At the DFT (PBEsol) level, Mn₄Co₃Ni intermetallic (space group No. 123) shows an a of 2.831 Å, a unit cell dimension c of 11.27 Å, a ρ of 8.372 g/cm3 and a mean distance to the closest neighbouring atom of 2.444 Å.

According to hybrid DFT (HSE06), C (carbon) (space group No. 12) has an a of 7.011 Å, a b-axis length of 2.503 Å, a unit cell dimension c of 4.267 Å, a ρ of 3.315 g/cm3, a mean distance to the closest neighbouring atom of 1.516 Å and a ∠(a, c) of the conventional cell of 105.4 °. As measured, C (phase not stated) has a density of 2.3 g/cm³ (carbon whiskers).

At the DFT (r2SCAN) level, Ti₃Rh₂Cu₂Al intermetallic (space group No. 25) shows an a of 4.342 Å, a b-axis length of 4.411 Å, a unit cell dimension c of 6.094 Å, a ρ of 7.163 g/cm3, a mean distance to the closest neighbouring atom of 2.499 Å and a shortest Ti–X distance (X in the first shell) of 2.475 Å.

At the hybrid DFT (HSE06) level, N-niobium pentoxide ((001) plane strained biaxially by +2%) shows an a of 29.23 Å, a b-axis length of 3.860 Å, a unit cell dimension c of 17.67 Å, a ρ of 4.370 g/cm3, a mean distance to the closest neighbouring atom of 1.858 Å and a shortest O–X distance (X in the first shell) of 1.740 Å. Experimentally, unstrained Nb2O5 (phase not stated) has a density of 4.5 g/cm³.

According to DFT (r2SCAN), Zr₃MoC₄ (zirconium molybdenum carbide) (space group No. 139) has an a of 4.611 Å, a unit cell dimension c of 9.226 Å, a ρ of 7.072 g/cm3 and a mean distance to the closest neighbouring atom of 2.299 Å.

According to DFT (r2SCAN), Ti₃VRu₂Si₄ (titanium vanadium ruthenium silicide) (space group No. 38) has an a of 3.830 Å, a b-axis length of 8.739 Å, a unit cell dimension c of 8.572 Å, a ρ of 5.891 g/cm3, a mean distance to the closest neighbouring atom of 2.440 Å and a shortest V–X distance (X in the first shell) of 2.520 Å.

According to rVV10, C₂₀H₁₈F₂N₂O₄ (space group No. 2) has an a of 7.605 Å, a b-axis length of 10.87 Å, a unit cell dimension c of 11.07 Å, a ρ of 1.606 g/cm3, a mean distance to the closest neighbouring atom of 1.184 Å and a shortest O–X distance (X in the first shell) of 1.029 Å.

At the DFT (PBEsol) level, FeSn₂Te₂F₂ (space group No. 115) shows an a of 4.119 Å, a unit cell dimension c of 8.809 Å, a ρ of 6.517 g/cm3 and a mean distance to the closest neighbouring atom of 2.508 Å.